Simulation summary

With r²SCAN, we obtain for a Ga atom (bonded to 4 O; 2.41 Å from the defect) at interstitial H (charge -1; as a hydroxyl; nearest metals Ga at 2.4 Å, In at 2.6 Å, In at 2.7 Å, In at 2.7 Å and In at 3.2 Å) in amorphous indium gallium zinc oxide with an atomic ratio of In:Ga:Zn = 10:1:1 (remark: such values missed their lab check; a learned potential made the glass; metals trap two of the electrons, and in HSE06 such forms are almost never as stable as charge +1; includes a lasting rearrangement of the glass) a quadrupole interaction constant C_Q of the ⁷¹Ga nucleus of -20.4 MHz and an asymmetry ηQ of the quadrupole coupling tensor of 0.56.
Calculations on the reaction NH3(g) → NH2* + H* (dissociative adsorption) at two bonded surface atoms (bare C and bare C) on otherwise H-terminated diamond (110) surface (surface cell area 1.07 nm²) with r2SCAN+rVV10 yield a r(N-C), bond formed, in the product geometry of 1.48 angstrom and a r(H-C), bond formed, in the product geometry of 1.09 angstrom.
Calculations on Ti_{i} in zircon-type HfSiO4 with DD-RSH-CAM (remark: a lower state may be missing; less sure for a partly filled d or f shell; this method missed its lab check) yield a (3+/4+) thermodynamic transition level above the valence band edge of 2.94 eV, a (3+/4+) thermodynamic transition level below the conduction band edge of 5.95 eV, a (2+/3+) thermodynamic transition level above the valence band edge of 4.48 eV, a (2+/3+) thermodynamic transition level below the conduction band edge of 4.41 eV, a (+/2+) thermodynamic transition level above the valence band edge of 6.19 eV and a (+/2+) thermodynamic transition level below the conduction band edge of 2.70 eV.
Calculations on a Ba_{Hf}-Cu_{i} pair in monoclinic HfO2 (P21/c) (charge 0, spin 1/2, about C1 symmetry, nucleus: Ba with 7 O at 2.35 to 2.62 Å, part of the defect, 3.13 Å from the atom with the most spin) with HSE (remark: the isotropic part lacks core polarization) yield an isotropic ¹³⁷Ba hyperfine coupling a of -3.50 MHz and an anisotropic ¹³⁷Ba hyperfine parameter b (A∥ = a + 2b) of 0.27 MHz.
With optB88-vdW//rev-vdW-DF2, we obtain for the elementary step cyclo[C(CH3)(SiCl)CHCHCHCH]* → C5H4Me* + SiCl* on the silicon-terminated PtSi(011) surface (cell with b < a < c) (remark: the same calculation in rev-vdW-DF2 missed its lab check; the surface itself rearranges) an intrinsic activation energy of the surface step, from the adsorbed reactant of 0.54 eV.
Calculations on an O atom (neighbours Ga at 1.88 Å (which has 5 O), Ga at 1.91 Å (3 O), Ga at 1.99 Å (6 O); 3.51 Å from the defect) at an O vacancy holding one H (charge 0; as H on metal; the missing O was bonded to 3 Ga; nearest metals Ga at 2.0 Å, Ga at 2.0 Å, Ga at 2.1 Å, Ga at 3.2 Å and Ga at 3.4 Å) in a-Ga-Zn-O (cation ratio Ga:Zn = 5:1) with HSE06 on r2SCAN geometries (remark: not checked against measurements; a learned potential made the glass; it may ionize in a larger cell; this form is never the stable one in HSE06) yield a ¹⁷O Fermi contact term of -113 MHz, a principal ¹⁷O HFCC (smallest in magnitude) of -104 MHz, a principal ¹⁷O hyperfine coupling constant of intermediate magnitude of -105 MHz and a largest-magnitude ¹⁷O A-tensor principal component of -131 MHz.
Calculations on C2H5 on Ru(0001) with 0.6 p-cymene nm⁻² preadsorbed (1.59 nm² cell, cymene: p-cymene) with r2SCAN+rVV10//rev-vdW-DF2 (remark: the same calculation in rev-vdW-DF2 missed its lab check on clean surfaces) yield a formation energy ΔEf with respect to gaseous CH4 and H2 of 0.82 eV.
With r2SCAN with HSE06 band edges, we obtain for Pb on Al's site in GaAl7N8 (Cm) (an ordered alloy, on the 2a site with 4 N neighbours at a mean 1.90 Å) (remark: spin-orbit coupling matters here, and is left out; the host's gap may be too narrow; this method missed its lab check) a (0/+) thermodynamic transition level above the valence band edge of 3.32 eV, a (0/+) thermodynamic transition level below the conduction band edge of 1.91 eV, a (-/0) thermodynamic transition level above the valence band edge of 3.64 eV and a (-/0) thermodynamic transition level below the conduction band edge of 1.59 eV.
With r2SCAN on HSE06 geometries, we obtain for W on Ga's site in β-Ga2O3 (C2/m) (charge +1, spin 1, on the Ga site with 6 O at a mean 2.00 Å, about C1 symmetry, nucleus: Ga with 4 O at 1.82 to 1.87 Å, 3.36 Å from the atom with the most spin) a CQ(⁶⁹Ga) of 18.8 MHz and a net unpaired spin inside the atomic Voronoi polyhedron of 0.007 electrons.
Calculations on Ru_{Si} in 4H-SiC (4H polytype, charge +1, spin 1/2, on the hexagonal site of Si, about C1 symmetry, nucleus: Si with 4 C at 1.88 to 1.90 Å, 3.12 Å from the atom with the most spin) with PBEsol on HSE06 geometries (remark: sensitive to the k-mesh; the isotropic part lacks core polarization) yield a ²⁹Si Fermi contact term of -7.17 MHz and a ²⁹Si anisotropic hyperfine parameter b (with A∥ = a + 2b) of -3.65 MHz.
Calculations on a C atom (bonded to 2 H and 2 C) of intact adsorbed (3-aminopropyl)triethoxysilane on a-SiO2 (4.1 F/nm²) (0.69 nm⁻² coverage) with r2SCAN ΔSCF on r2SCAN+rVV10 geometries (remark: not checked against measurements; one small patch, and a learned potential made the glass; the surface is metastable, as it has a lower form) yield a core-level C 1s binding-energy shift (relative to C bonded to 2 H and 2 C in gaseous APTES) of 0.53 eV, an initial-state part of the C 1s shift (relative to C bonded to 2 H and 2 C in gaseous APTES) of 1.37 eV and a final-state (screening) part of the C 1s shift (relative to C bonded to 2 H and 2 C in gaseous APTES) of -0.84 eV.
Calculations on the band of the bend of CH bonded to two C and two Mo (mixed with the bend of CH bonded to two C and Mo; C-C stretch of CH bonded to two C and Mo; the 3rd highest in wavenumber of 5 such; one mode per cell) at the reacting site after the step C5H5* → C5H4* + H* (earlier: Cp is adsorbed alone) on bare Mo(110) surface (1.1 nm² supercell) with rev-vdW-DF2 (remark: not checked against measurements; the product may have lower forms) yield an out-of-plane IR intensity per cell of 3.1 km/mol.